Calculated properties

## α-cristobalite SiO2(101) with 4.9 single silanols per nm², band of the bend of OH bonded to Si (mixed with the Si-O stretch of OH bonded to Si; motion of the slab's own bonds; 4 modes per cell) at the reacting site before the step O-H* + HfCp2Cl2 → O-Hf(C5H5)2Cl* + HCl, 1.6 nm² cell
GGA-PBEsol results
remark: not checked against measurements
IR intensity per cell with the field normal to the surface: 50 km/mol